First-principles data

crystal	space group	system	method	near-Fermi-level density of states (DOS, window half-width ≈ 0.4 eV) [states/eV per atom]
C15 NbCo2	Fd-3m	W substituting for Nb, 1 in 8	r²SCAN	1.450
Hf$_4$N$_2$SnZn	#187	N-site S, 1 in every 8 substituted	r²SCAN	0.357